With DFT (LDA), we obtain for Ba6SiGeO2 in P4/mmm an E_f of -1.45 eV per atom.

Calculations on Ag6CdGa in P4/mmm with vdW-DF3-opt2 yield an E_f of -0.03 eV per atom.

With SCAN, we obtain for Co4LiGaGe2 in P4/mmm (remark: doubtful: it includes the strain energy of another functional's geometry) an E_f of -0.18 eV per atom.

Calculations on Fr4Mg2Se3O in Cm with MS2 (remark: doubtful: it includes the strain energy of another functional's geometry) yield an E_f of -1.39 eV per atom.